Calculated properties

compound & symmetry & case & functional & remark & result & experiment \\
\hline
GeSiO4 & I-4 & Ga substituting for Ge, 1 in 5 & PET-OMat-S (machine-learned potential) & - & substitution energy E$_{sub}$ 1.5 eV & - \\
(11$\bar{2}$0)-oriented wurtzite CdS surface & - & 4.1 Å slab & DFT (PBEsol) & - & electron affinity χ 3.8 eV & CdS (P63mc): electron affinity = 4.5 eV (n-type) \\
Hf2Zr2TiWN6 & C2 & - & DFT (PBE) & - & E$_{form}$ -1.4 eV per atom & - \\
(10$\bar{1}$0)-oriented Cu$_2$InAlO$_4$ surface & P$\bar{3}$m1 & 13.5 Å slab & DFT (PBE) & - & mean nearest-neighbour distance 1.904 Å; distance between the top and bottom atomic planes of the slab 13.35 Å; min. internuclear distance 1.832 Å & - \\
TaWMo & I4mm & Nb$_{\mathrm{Ta}}$, substitution level 1/9 & DFT-LDA & doubtful: it includes the strain energy of another functional's geometry & substitution energy E$_{sub}$ 0.2 eV & - \\
(110)-oriented beta-cristobalite SiO$_2$ surface & I$\bar{4}$2d & 7.1 Å slab & PET-OMAD-S (machine-learned potential) & - & γ$_{surf}$ 2.0 J m-2 & SiO2 (amorphous, fused silica): mean surface energy = 0.3 J/m² (approximate, solid-vapour) \\
AuAlV$_2$O$_7$ & C2 & Zr$_{\mathrm{V}}$, substitution level 1/6 & DFT (PBEsol) & - & total spin moment m$_s$ of the cell 1 Bohr magnetons; largest local spin magnetic moment μ$_{spin}$ 0.345 Bohr magnetons & - \\
Ti$_4$CdAlC$_2$ & P$\bar{6}$m2 & Al$_{\mathrm{Cd}}$[0], 32-atom simulation cell, with respect to the elemental phases & DFT (PBEsol) & - & formation enthalpy -0.4 eV & - \\
Ga$_6$P$_2$As$_3$Sb & P3m1 & Si$_{\mathrm{Ga}}$ (site 1 of 6), substitution level 1/18 & DFT (PBEsol) & - & a 3.996 Å; unit cell dimension c 19.71 Å; mean dopant–neighbour distance over the 4 closest atoms 2.394 Å; relative change in volume per atom -0.087 % & - \\
MgSnO2 & P21/m & (010) surface, 5.3 Å film & DFT-LDA & - & calculated direct gap E$_g$,dir 1.417 eV & - \\
TaMo$_3$S$_6$Te$_2$ & P$\bar{6}$m2 & Ta$_{\mathrm{Mo}}$[0] (next to 6 Te), 36-atom simulation cell, with respect to the elemental phases & PET-OMat-S (machine-learned potential) & doubtful: it includes the strain energy of another functional's geometry & formation enthalpy 0.2 eV & - \\
Sb$_4$SSe$_5$ & - & S$_{\mathrm{Se}}$[0] (site 1 of 3) in a sheet, 20-atom supercell & hybrid DFT (HSE06) & - & calculated largest energy gap near the Fermi level 0.913 eV; calculated electronic gap between occupied and empty levels 0.913 eV & - \\